[ωB97M-V//ωB97X-D3(BJ)] the gas-phase dissociation SnH2Ph⁻ → SnHPh⁻ + H (remark: not checked against measurements): dissociation energy at 0 K = 2.72 eV
[ωB97M-V//ωB97X-D3(BJ)] gas-phase dissociation SnH2(NMe2)2⁺ → SnH(NMe2)2 + H⁺ (remark: not checked against measurements): dissociation energy at 0 K = 9.22 eV
[ωB97M-V//ωB97X-D3(BJ)] the gas-phase dissociation O3⁻ → O2 + O⁻, parent molecule: ozone (remark: not checked against measurements): dissociation energy at 0 K = 1.61 eV
[ωB97M-V//ωB97X-D3(BJ)] gas-phase dissociation InMe(OSiMe3)⁺ → InMe⁺ + OSiMe3 (remark: not checked against measurements): dissociation energy at 0 K = 3.66 eV
[ωB97M-V//ωB97X-D3(BJ)] gas-phase dissociation SiEtF⁺ → SiF + C2H5⁺ (remark: not checked against measurements): dissociation energy at 0 K = 2.55 eV
[ωB97M-V//ωB97X-D3(BJ)] the gas-phase dissociation TiCl3(NEtMe)⁻ → TiCl3 + NEtMe⁻ (remark: not checked against measurements): dissociation energy at 0 K = 4.65 eV
[ωB97M-V//ωB97X-D3(BJ)] unimolecular decomposition WFCl4⁻ → F⁻ + WCl4 in vacuum (remark: not checked against measurements): dissociation energy at 0 K = 4.28 eV
[ωB97M-V//ωB97X-D3(BJ)] unimolecular decomposition TaF5⁻ → F⁻ + TaF4 in vacuum (remark: not checked against measurements): dissociation energy at 0 K = 3.83 eV